First-principles data

Mn3PtPdNi7 in Pmmm
functional: PBEsol
magnetization M: 1.17 μ_B/atom

RhNi4 in I4/mmm, -1% biaxial strain in the (001) plane
functional: rVV10
magnetization M: 0.69 μ_B/atom

CsNiF₃ in Pm-3m, No. 221
functional: PBEsol+U
remark: not the ground state
magnetization M: 0.41 μ_B/atom
measured: CsNiF3 (phase not stated): saturation moment per atom 0.12 μB (4.2 K, not the form ordering near 2.7 K)

Fe₂Pt₃Ni₃ in Cm, No. 8
functional: r2SCAN
magnetization M: 1.12 μ_B/atom

Fe₂Pd₅Ni₂Si in P4/mmm, No. 123
functional: LDA
magnetization M: 0.80 μ_B/atom

Ru₂Co₃Ni in Pm, No. 6, at 4.5 GPa
functional: optPBE-vdW
magnetization M: 0.75 μ_B/atom

SnCu₃O₄ in Pmm2, No. 25
functional: HSE06
magnetization M: 0.13 μ_B/atom

BaNiTe₂O₈ in R-3, No. 148
functional: MS0
magnetization M: 0.17 μ_B/atom

Mn2STe in I-42d
functional: r2SCAN+rVV10
remark: not the ground state
magnetization M: 2.50 μ_B/atom

MnFe5CoNi in Immm
functional: LDA
magnetization M: 1.95 μ_B/atom

MnPtNi2N in P4/mmm, spins up-up-down
functional: WC
magnetization M: 0.30 μ_B/atom

PtPd3Co4 in I4/mmm
functional: PBEsol
magnetization M: 1.10 μ_B/atom